Neutral antisite magnesium on the rhodium sublattice (Mg$_\text{Rh}$) in Ag$_{2}$RhMg$_{3}$ [P$\bar{3}$m1, No. 164] (48 atoms/cell) was studied in TM, where its density of states within about 0.4 eV of the Fermi level equals 0.341 states/eV per atom.

Within SG4, neutral antisite yttrium on the nickel sublattice (Y$_\text{Ni}$) in Pb$_{3}$NiY$_{5}$ [P6$_{3}$/mcm, No. 193] (36 atoms/cell) is found to have a density of states within about 0.4 eV of the Fermi level of 0.818 states/eV per atom.

Within TM, a neutral As vacancy (next to 4 As, 4 Nb and 1 Ti) in TiNbSi2As2 [P4mm] (24-atom cell) is found to have a density of states within about 0.4 eV of the Fermi level of 0.411 states/eV per atom.

A sulfur atom occupying a bismuth lattice site (S$_\text{Bi}$) in indium bismuthide (InBi) [P4/nmm, No. 129] (on 1 of 16 sublattice sites) was studied in DFT-LDA, where its density of states within about 0.4 eV of the Fermi level equals 0.353 states/eV per atom.

A bismuth atom occupying a tin lattice site (Bi$_\text{Sn}$) (site 1 of 3) in Sn$_{5}$Pd [Fmmm, No. 69] (on 1 of 20 sublattice sites) was studied in DFT-LDA, where its density of states within about 0.4 eV of the Fermi level equals 0.425 states/eV per atom.

Within DFT (PBEsol), a neutral nitrogen vacancy (V$_\text{N}$) (site 2 of 4) in AlGa$_{2}$N$_{2}$As [Pm, No. 6] (24 atoms/cell) is found to have a density of states within about 0.4 eV of the Fermi level of 0.138 states/eV per atom.

Within DFT-LDA, neutral antisite aluminum on the scandium sublattice (Al$_\text{Sc}$) (site 1 of 4) in Al$_{2}$ZrSc$_{9}$ [P4/mmm, No. 123] (24 atoms/cell) is found to have a density of states within about 0.4 eV of the Fermi level of 1.300 states/eV per atom.

Mg3Tl2Ga3 [C2/m] was studied in vdW-DF2, where its density of states within about 0.4 eV of the Fermi level equals 0.390 states/eV per atom.

A neutral O vacancy (next to 2 Ir) in Lu2Ir2O7 [Fd-3m] (44-atom cell) was studied in DFT (PBEsol), where its density of states within about 0.4 eV of the Fermi level equals 0.488 states/eV per atom.

A neutral silicon vacancy (V$_\text{Si}$) in titanium monosilicide (TiSi) [Cmcm, No. 63] (24 atoms/cell) was studied in r2SCAN meta-GGA, where its density of states within about 0.4 eV of the Fermi level equals 0.570 states/eV per atom.

Within r2SCAN+SOC, a neutral yttrium vacancy (V$_\text{Y}$) (3-fold site) in Y$_{8}$CTe$_{3}$S$_{3}$ [R$\bar{3}$m, No. 166] (30 atoms/cell) is found to have a density of states within about 0.4 eV of the Fermi level of 0.504 states/eV per atom.

Hf$_{3}$YN$_{4}$ [P6$_{3}$/mmc, No. 194] was studied in HSE06 hybrid DFT, where its density of states within about 0.4 eV of the Fermi level equals 0.236 states/eV per atom.